rev-vdW-DF2 predicts that cyclo[CCHCH2CHCHCH](ads) on Co(0001) has a d(C_ads–Co_surf), shortest of 1.95 Å and a maximum C–C bond distance in the adsorbate of 1.52 Å.
rev-vdW-DF2 predicts that CH2 adsorbed on Al/Co-terminated CoAl(110) has a d(C_ads–Co_surf), shortest of 1.85 Å, a d(C_ads–Al_surf), shortest of 2.40 Å, a d(H_ads–Co_surf), shortest of 1.61 Å and a longest carbon-hydrogen bond length in the adsorbate of 1.23 Å.